First-principles data

Crystal, System, Method, Remark, Result
amorphous InGaZnO4 of low density (5.53 g/cm³), "Ga atom (bonded to 5 O; 3.60 Å from the defect) at interstitial H (charge -1; as H on metal; nearest metals Zn at 1.7 Å, In at 1.9 Å, Ga at 3.1 Å, Ga at 3.4 Å and Zn at 3.4 Å)", LAK on r²SCAN geometries, such values missed their lab check; a learned potential made the glass; usually not the lowest form at this charge, gallium-71 quadrupolar coupling C_Q 8.3 MHz
amorphous In-Ga-Zn oxide (In:Ga:Zn = 2:1:1), "Ga atom (bonded to 5 O at 1.89 to 2.00 Å), defect-free, quenched sample 3", DFT (r2SCAN), "such values missed their lab check; a learned potential made the glass; the sign means little, as η is near 1", gallium-71 quadrupolar coupling C_Q -12.2 MHz; EFG tensor asymmetry 0.92
glassy Ga2O3, "Ga atom (bonded to 5 O; to 6 O without the defect; 1.98 Å from the defect) at an O vacancy (charge 0; the missing O was bonded to 4 Ga; nearest metals Ga at 1.4 Å, Ga at 2.0 Å, Ga at 2.1 Å, Ga at 2.2 Å and Ga at 3.4 Å)", LAK on r²SCAN geometries, such values missed their lab check; a learned potential made the glass, gallium-71 quadrupolar coupling C_Q -19.5 MHz
amorphous phase of In-Ga-Zn-O with 1:3:2 cation stoichiometry, "Ga atom (bonded to 4 O; 3.39 Å from the defect) at interstitial H (charge -1; as H on metal; nearest metals Zn at 1.7 Å, Zn at 1.7 Å, Zn at 2.4 Å, Zn at 3.1 Å and In at 3.1 Å)", HSE06 on r²SCAN geometries, "such values missed their lab check; a learned potential made the glass; usually not the lowest form at this charge; the sign means little, as η is near 1", gallium-71 quadrupolar coupling C_Q 11.2 MHz